First-principles data

Crystal & Space group & Case & Method & Remark & Result \\
\hline
HfN & Fm-3m & He trapped at a vacancy of Hf, He next to 6 N & DFT-r2SCAN & not checked against measurements & interstitial He–vacancy binding energy without zero-point correction (positive = attractive) 3.61 eV; ZPE-corrected binding energy of interstitial helium to the vacancy (positive for attraction) 3.66 eV \\
Ru2Al3 & I4/mmm & He trapped at a vacancy of Al, the lowest of the inequivalent Al sites, He next to 9 Al and 5 Ru & r²SCAN+rVV10 on rescaled r²SCAN geometries & not checked against measurements & interstitial He–vacancy binding energy without zero-point correction (positive = attractive) 2.63 eV; He–vacancy binding energy (relative to interstitial He, positive for attraction, with r2SCAN ZPE correction) 2.65 eV \\
trimolybdenum silicide & Pm-3n, No. 223 & V_Si–He complex, He next to 2 Mo and 4 Si, one Mo atom moved from its own site to a site of Si & RPBE on rescaled r²SCAN geometries & not checked against measurements & interstitial He–vacancy binding energy without zero-point correction (positive = attractive) 3.26 eV; He–vacancy binding energy (relative to interstitial He, positive for attraction, with r2SCAN ZPE correction) 3.27 eV \\
titanium carbide & Fm-3m, No. 225 & V_C–He complex, He next to 6 Ti and 12 C & DFT-r2SCAN & not checked against measurements & interstitial He–vacancy binding energy without zero-point correction (positive = attractive) 3.00 eV; ZPE-corrected binding energy of interstitial helium to the vacancy (positive for attraction) 3.02 eV \\
cobalt monosilicide & P2$_1$3, No. 198 & V_Co–He complex, He next to 7 Si and 6 Co & r²SCAN+rVV10 on rescaled r²SCAN geometries & not checked against measurements & interstitial He–vacancy binding energy without zero-point correction (positive = attractive) 3.87 eV; He–vacancy binding energy (relative to interstitial He, positive for attraction, with r2SCAN ZPE correction) 3.85 eV \\
IrO2 & P42/mnm & He trapped at a vacancy of O, He next to 5 O and 2 Ir & DFT-r2SCAN & not checked against measurements & interstitial He–vacancy binding energy without zero-point correction (positive = attractive) 0.17 eV; ZPE-corrected binding energy of interstitial helium to the vacancy (positive for attraction) 0.18 eV \\